Computed values

HfZr2N3 (P-3m1, trigonal), neutral point defect V_N (next to 3 Hf and 3 Zr), 24-atom simulation cell / AM05 / near-Fermi-level density of states (DOS, window half-width ≈ 0.4 eV): 0.344 states/eV per atom
HfZr2Ti2N5 (I4/mmm), Cl substituting for N (next to 1 Ti and 5 Zr), 10% Cl / optB88-vdW / near-Fermi-level density of states (DOS, window half-width ≈ 0.4 eV): 0.423 states/eV per atom
ordered W0.25Mo0.75Se1.75Te0.25 (P1, triclinic) / PBE+D3(BJ) / a-axis length: 3.305 Å / cell parameter along the b axis: 5.722 Å / lattice parameter c: 13.32 Å
SnSi2C3 (P3m1), neutral Sn vacancy, 24-atom cell, from the pure elements / MACE-MPA-0+D3(BJ) (machine-learned potential) / E_f: 3.5 eV